First-principles data

Calculations on Mg3ZnS4 (space group P-43m) with DFT-LDA yield a volume of 21 Å³ per atom. Calculations on tetragonal TaGeSi (space group No. 107) with BEEF-vdW yield a volume of 16 Å³ per atom.